Simulation summary

crystal & space group & system & theory & result \\
\hline
MgPd3N3F3 & Pm & - & PET-MAD-S 1.6 (machine-learned potential) & highest zone-centre vibration of the computed cell 756.6 cm⁻¹ \\
IrPtO$_{4}$ & Pmmm, orthorhombic & - & MACE-MPA-0 (machine-learned potential) & highest zone-centre vibration of the computed cell 637.9 cm⁻¹ \\
Mg$_{3}$STe$_{2}$ & Immm, orthorhombic & - & PET-MAD-S 1.6 (machine-learned potential) & highest zone-centre vibration of the computed cell 309.4 cm⁻¹ \\
Y3Ga2InN6 & Cm & - & MACE-MPA-0 (machine-learned potential) & highest zone-centre vibration of the computed cell 553.2 cm⁻¹ \\
Cd$_{2}$SeS & P$\bar{4}$m2, tetragonal & - & Stillinger-Weber (force field) & highest zone-centre vibration of the computed cell 368.1 cm⁻¹; energy of mixing from CdSe and CdS in the F-43m structure 5.056 meV/atom \\
Cs$_{6}$CuAgO$_{2}$ & P$\bar{6}$m2, hexagonal & - & DFT-LDA & highest zone-centre vibration of the computed cell 348.7 cm⁻¹; energy of mixing from Cs3AgO and Cs3CuO in the P63/mmc structure 0.195 meV/atom \\
Ga$_{3}$Te$_{2}$S & - & sheet & DFT (PBEsol) & highest zone-centre vibration of the computed cell 318.4 cm⁻¹ \\
GeCSi$_{2}$O$_{8}$ & P3, trigonal & - & SevenNet-l3i5 (machine-learned potential) & highest zone-centre vibration of the computed cell 1242 cm⁻¹ \\